DFT results

compound  space group  system  functional  remark  Sr 3d ΔBE (initial state, defective minus perfect crystal, 2-atom average at 2.9 Å from the defect center) [eV]  Sr 3d binding energy shift from the defect-free crystal in the initial-state approximation, for one atom 3.0 Å from the defect centre (lower value of 2 site types at this distance) [eV]  initial-state Sr 3d core-level binding energy shift relative to the pristine crystal for an atom 3.0 Å from the defect center (higher value of 2 inequivalent site types at that distance) [eV]  initial-state Ti 2p core-level shift ΔE_B with respect to the perfect crystal for the atom at 3.1 Å from the defect centre [eV]  initial-state Ti 2p core-level shift ΔE_B with respect to the perfect crystal for the atom at 3.9 Å from the defect centre [eV]  initial-state Ti 2p core-level shift ΔE_B with respect to the perfect crystal for the atom at 4.0 Å from the defect centre [eV]
tetragonal TiSrO3  #140  F-Mg pair (F_O–Mg_Ti), -1 charge state, O site with O–Ti 1.96 Å ×2 and O–Sr 2.76 Å ×4  r²SCAN  such values missed their lab check, which had only other elements  0.13  -0.01  0.05  -0.15  -0.28  -0.27